Computed values

With GGA-PBEsol, we obtain for a Co dopant on a Sn site in rutile SnO2 in P42/mnm (neutral, 1 unpaired electron) (remark: sensitive to a small gap between the defect's levels) a stretching force constant between Co and O (the 2 nearest O) of 2.7 eV/Å² and a stretching force constant between Co and O (the 3rd to 6th nearest O) of 4.0 eV/Å².